Computed values

YPdBC (space group #129) by r²SCAN -> unscreened Drude ħω_p 3.97 eV, lowest plasmon energy 13.57 eV, opaque-surface solar absorptance α_sol 55 %, daylight transmittance of a 10 nm film 30 %, spectral width of the hyperbolic regime 0.00 eV, absorptive part ε_2 of the interband dielectric function averaged from 800 to 2500 nm 9.8